formula & space group & case & method & remark & magnetic moment [μ_B/atom] \\
\hline
Mn2CoO3 & Immm & - & PBEsol & - & 1.89 \\
VSn3O8 & Immm & - & r2SCAN & - & 0.08 \\
Fe3Co2 & - & (0001) film, about 8 Å thick ({111} on the underlying cubic axes), with Mn for the outermost Co & PBE & - & 2.70 \\
RhCo & #194 & (10$\bar{1}$0) slab, 9.0 Å thick film & PBEsol & - & 1.15 \\
NiAl (nickel monoaluminide) & - & film with its surfaces parallel to the (110) planes, t ≈ 12 Å, outermost Al atoms replaced with Fe & PBE & - & 0.60 \\
Hf$_{2}$ZrVTiN$_{5}$ & #44 & - & PBE & - & 0.12 \\
VTaO4 & Cmmm & (100) surface, 9.9 Å film & PBE & - & 0.31 \\
FePdSi4 & R-3m & (11-20) surface, 3.8 Å film & LDA & - & 0.09 \\
FePt$_{2}$Ni & #47 & (1 1 0) slab, 6.5 Å thick film & PBEsol & - & 1.13 \\
Heusler MnCo2Si & Fm-3m & (110) surface, 3.9 Å film & PBE & - & 1.10 \\
Fe$_{2}$CoNi & #123 & (1 1 0) slab, 4.1 Å thick film & PBE & - & 2.06 \\
Eu2SeS & P4/mmm & - & PBE & - & 3.50 \\
MnTe & P63/mmc & (11-20) surface, 6.2 Å film & HSEsol & not the ground state & 2.31 \\
Cr2GaC MAX phase & P63/mmc & (10-10) surface, 4.9 Å film & r2SCAN & - & 0.96 \\
Ti (titanium) & - & film with its surfaces parallel to the (10$\bar{1}$0) planes, t ≈ 14 Å, outermost Ti atoms replaced with Nb & LDA & - & 0.00 \\
CoPt & - & (001) film, about 9 Å thick ({311} on the underlying cubic axes), with Pd for the outermost Pt & PBEsol & - & 1.13 \\